Simulation summary

NdOs2Al2B [P4/mmm] by DFT-r2SCAN → DOS near EF (about ±0.2 eV) 0.990 states/eV per atom, electron spin polarization in an energy window around EF 65.33 %, largest single-site spin moment (m_max) 3.013 μB
ordered CdS0.25Se0.75 [R-3m, no. 166] by DFT-PBEsol (remark: doubtful) → DOS near EF (about ±0.2 eV) 0.243 states/eV per atom
Mn1 Pt4 [I4/m, no. 87] by DFT-PBEsol (remark: not the ground state) → DOS near EF (about ±0.2 eV) 1.308 states/eV per atom, electron spin polarization in an energy window around EF 11.34 %, Voigt–Reuss–Hill shear modulus 78.42 GPa, Hill-averaged Young's modulus 212.2 GPa, C11 336.1 GPa, C12 183.9 GPa
In2SiO [R-3m] by DFT-PBEsol (remark: doubtful) → DOS near EF (about ±0.2 eV) 0.295 states/eV per atom
As1 Ga1 [P6_3/mmc, no. 194], lattice parameters set to AlAs values by DFT-PBEsol → DOS near EF (about ±0.2 eV) 0.400 states/eV per atom, average electron speed at the Fermi level 8.142 10⁵ m/s, Drude plasma energy ħω_p averaged over directions 7.099 eV, in-plane Drude plasma frequency 6.781 eV, ħω_p,c 7.697 eV, ρ0λ averaged over transport directions 10.20 10⁻¹⁶ Ω m²
Pd1 Si2 Ti2 [Immm, no. 71] by DFT-HSE06 → DOS near EF (about ±0.2 eV) 0.538 states/eV per atom, Voigt–Reuss–Hill shear modulus 92.72 GPa, Hill-averaged Young's modulus 235.4 GPa, Poisson's ratio (Voigt–Reuss–Hill average) 0.269, longitudinal wave velocity of the polycrystalline aggregate 7.116 km/s, transverse acoustic velocity vT in polycrystalline form 3.998 km/s
Al3 As1 In1 N3 [Pm, no. 6], P = 16 GPa by DFT-PBEsol → DOS near EF (about ±0.2 eV) 0.068 states/eV per atom
Co1 In2 Sc3 [P4/mmm, no. 123] by DFT (LDA) → DOS near EF (about ±0.2 eV) 0.722 states/eV per atom, largest single-site spin moment (m_max) 0.001 μB
Ta3HfC4 [Pmmm], on the lattice of Ta3TiC4 by DFT-PBEsol → DOS near EF (about ±0.2 eV) 0.305 states/eV per atom
ordered Hf0.5Ti0.5Pd2Al [P-6m2, no. 187] by DFT-r2SCAN → DOS near EF (about ±0.2 eV) 0.625 states/eV per atom
Mo1 Ni1 Ru1 W1 [Pmmm, no. 47] by WC → DOS near EF (about ±0.2 eV) 0.596 states/eV per atom, average electron speed at the Fermi level 4.938 10⁵ m/s
In1 La2 Si1 [P4/mmm, no. 123], lattice parameters set to La2InGa values by WC → DOS near EF (about ±0.2 eV) 1.058 states/eV per atom
AgCu [Pm-3m] by DFT-r2SCAN → DOS near EF (about ±0.2 eV) 0.280 states/eV per atom, average electron speed at the Fermi level 13.02 10⁵ m/s, Drude plasma energy ħω_p averaged over directions 9.242 eV, ρ0λ averaged over transport directions 7.458 10⁻¹⁶ Ω m²
Co1 I1 Te1 [Pmmn, no. 59] by SCAN → DOS near EF (about ±0.2 eV) 0.311 states/eV per atom
Al2 Ga2 N3 Sb1 [Cmm2, no. 35] by DFT-r2SCAN → DOS near EF (about ±0.2 eV) 0.280 states/eV per atom
As2 Mg1 [P2_1/m, no. 11] by DFT-PBEsol → DOS near EF (about ±0.2 eV) 0.310 states/eV per atom
ordered YCuGe0.5Sn0.5 [P-6m2, no. 187] by PBEsol+SOC → DOS near EF (about ±0.2 eV) 0.349 states/eV per atom
rock-salt ScSe [Fm-3m, no. 225] by DFT-HSE06 → DOS near EF (about ±0.2 eV) 0.481 states/eV per atom, average electron speed at the Fermi level 8.369 10⁵ m/s
Ga2 La1 Mg1 Ni2 [P-3m1, no. 164], P = 6 GPa by BLYP → DOS near EF (about ±0.2 eV) 0.624 states/eV per atom
RuMoCN [Amm2] by r²SCAN+SOC (remark: doubtful: the average over energy may be far from the value at the Fermi level itself, and can even change the other way) → DOS near EF (about ±0.2 eV) 0.445 states/eV per atom
ordered ZrSSe0.5Te0.5 [P3m1, no. 156], lattice parameters set to Pt2S2SeTe values by TM → DOS near EF (about ±0.2 eV) 0.225 states/eV per atom
Au1 Ga2 La1 [R-3m, no. 166], -3% biaxial strain parallel to (0001) by r²SCAN+SOC → DOS near EF (about ±0.2 eV) 0.460 states/eV per atom, average electron speed at the Fermi level 5.954 10⁵ m/s, ΔE vs. the undeformed cell 22.93 meV atom⁻¹, mean in-plane normal stress in the tension-positive convention -5.813 GPa
ordered Mg2PdSn0.5Ge0.5 [P-6m2, no. 187] by DFT (LDA) → DOS near EF (about ±0.2 eV) 0.257 states/eV per atom
B2 N1 Rh2 Sr1 [I4/mmm, no. 139], P = 10 GPa by HSEsol → DOS near EF (about ±0.2 eV) 0.132 states/eV per atom